Q: What does transition-state theory on RPBE with r²SCAN+rVV10's prefactor give for a lone Mo atom adsorbed on Cu(110) with both in-plane lattice constants expanded by 1.5% (remark: not checked against measurements; the adatom is metastable, as it's lower once it enters or rearranges the surface)?
A: The per-path rate constant for hopping in the direction with the second-lowest barrier at 25 °C is 5.2e-09 s⁻¹, the per-path rate constant for hopping in the direction with the second-lowest barrier at 100 °C is 7.7e-05 s⁻¹, the per-path rate constant for hopping in the direction with the second-lowest barrier at 250 °C is 4.5 s⁻¹ and the per-path rate constant for hopping in the direction with the second-lowest barrier at 400 °C is 1900 s⁻¹.

Task: estimate the transition-state theory on rev-vdW-DF2 with r²SCAN+rVV10's prefactor result for a single zinc adatom on a bare GaN(10-10) surface (remark: the same calculation in r2SCAN+rVV10 missed its lab check on barriers).
Answer: per-path rate constant for hopping in the direction with the second-lowest barrier at 25 °C 54 s⁻¹, per-path rate constant for hopping in the direction with the second-lowest barrier at 100 °C 13000 s⁻¹, per-path rate constant for hopping in the direction with the second-lowest barrier at 250 °C 6.4e+06 s⁻¹ and per-path rate constant for hopping in the direction with the second-lowest barrier at 400 °C 2e+08 s⁻¹